{"formula": "trigonal SnSSe", "sg": "P3m1", "xc": "PBE+D3(BJ)", "volume [Å³/atom]": 24.1}
{"formula": "tetragonal Sr2TiSnO6", "sg": "P4/mmm", "xc": "CHGNet 0.3.0+D3(BJ) (machine-learned potential)", "volume [Å³/atom]": 12.8}